{"formula": "CH3NCH adsorbed on Al/Cu-terminated θ-CuAl2 (101) slab", "xc": "optB88-vdW//rev-vdW-DF2", "remark": "the same calculation in rev-vdW-DF2 missed its lab check", "formation energy (gas-phase references: CH4, NH3, H2) [eV]": 1.98}
{"formula": "V_N near the interfaces of SiO2 on polar-terminated GaN", "case": "0.7 Å into the GaN from interface 2, the N face, (000-1), of GaN against SiO2, at a site bonded to 3 Ga + 1 Si, Fermi level at the VBM of GaN, against N2 molecules", "xc": "r²SCAN", "remark": "one site in one model; not checked against measurements", "ΔEf, charge state 0 [eV]": 4.43, "ΔEf, charge state -1 [eV]": 6.75}
{"formula": "Si substituting for Al near the a-Al2O3/a-SiO2 interface", "case": "1.7 Å into the amorphous Al2O3 from interface 2, at a site bonded to 4 O, Fermi level at the VBM of amorphous Al2O3, against Si and fcc Al", "xc": "r²SCAN", "remark": "one site in one model; includes a wider rearrangement of the stack; not converged with the cell's size; an unsure charge correction; not checked against measurements", "ΔEf, charge state -1 [eV]": 6.01}
{"formula": "SiF3 on Ru/Si-terminated RuSi(110) (CsCl type) with 3.1 Cl/nm² precoverage", "case": "in-plane cell area 0.97 nm²", "xc": "r2SCAN+rVV10//rev-vdW-DF2", "remark": "the same calculation in rev-vdW-DF2 missed its lab check on clean surfaces", "formation energy (gas-phase references: HF, SiH4, H2) [eV]": -5.29, "E_ads − E_ads(clean surface), positive if weaker [eV]": -0.10}